First-principles data

formula  symmetry  system  method  remark  result
tetragonal Ba$_2$TiNbO$_6$  #123  -  DFT-PBEsol  -  V/N 13.0 Å³/atom
ilmenite nickel titanate  #148  Te incorporated on the Ti sublattice (TeTi), site fraction 1/8  DFT-HSE06  not the ground state  calculated largest gap near E$_F$ 2.574 eV; calculated energy of the lowest unoccupied state relative to the highest occupied state 2.574 eV; net μ$_{spin}$ per cell 16 Bohr magnetons; highest spin magnetic moment among all atomic sites 1.742 Bohr magnetons
orthorhombic ScTeSe  #63  -  DFT-r2SCAN  -  V/N 27.1 Å³/atom
tetragonal Zn$_2$GaPN$_4$(100) surface  #82  thickness t = 11.1 Å  DFT-HSE06  -  E$_{vac}$ − E$_{CBM}$ 4.95 eV